DFT results

* monoclinic Dy2NiIr (space group P21/m, monoclinic): DFT-r2SCAN (remark: 4f levels left out) calculated band gap 0.00 eV